Simulation summary

MnFe4Hg (Cmcm, No. 63) | r2SCAN | density: 9.45 g/cm³ | energy above competing phases: 64 meV/atom | cohesive energy: 3.66 eV/atom | states at Fermi level: 0.62 per eV per atom
Hg2Te2O7 (C2/c, No. 15) | r2SCAN | density: 8.48 g/cm³ | energy above competing phases: 6 meV/atom | cohesive energy: 3.13 eV/atom